crystal, space group, method, volume per atom [A^3/atom]
Cd2AsSe4F, P1, r²SCAN+rVV10, 25.7